Computed values

LiCrTiO4 in No. 74 | r²SCAN | calculated Eg 1.7 eV
Rb2PdF5 in No. 123 | HSE | calculated smallest direct band-gap energy Eg,dir 2.98 eV
spinel AgIn5S8 | r²SCAN | ΔHf -0.7 eV/atom
Na5P3O10 in C2/c | r²SCAN | total magnetic moment per atom 0.0 Bohr magnetons per atom
Pd8B in No. 225 | r²SCAN | calculated density 11.12 g cm⁻³ | E_coh 4.45 eV/atom | density of states at the Fermi energy 0.851 per eV per atom
Rb2SiTe5 in I4/mcm | r²SCAN | calculated density 4.66 g cm⁻³ | energy relative to competing phases 27 meV per atom | E_coh 2.80 eV/atom
Zr3Ta3N in Fd-3m, interstitial P | r²SCAN | change in total cell magnetisation on addition of one phosphorus atom 0.00 μB
Ba2CuO4 in No. 139 | r²SCAN | ΔHf -1.9 eV/atom
TaNiP2 in Pnma, (001) surface, no spin | r²SCAN | surface energy per unit area 1.5 J/m²
cubic PbTiO3 in Pm-3m | DD-r2SCANH with spin-orbit coupling | calculated Eg 2.8 eV
AlSbI6 in C2/m, (010) surface | r2SCAN+rVV10 | surface energy per unit area 0.1 J/m²
ThNiSn in No. 216 | r²SCAN | G 53 GPa | Young's modulus 136 GPa
Sr3Mg4Si4 in No. 71 | OFR2 | cell volume per atom 23 A^3/atom
Sc3S4 in I4/mmm | r²SCAN | cell volume per atom 20 A^3/atom
ThMg4Al2 in No. 136 | r²SCAN | ΔHf -0.1 eV/atom
CePdAs in No. 194 | r2SCAN+rVV10 | calculated density 8.29 g cm⁻³ | energy relative to competing phases -57 meV per atom | E_coh 5.26 eV/atom | density of states at the Fermi energy 0.16 per eV per atom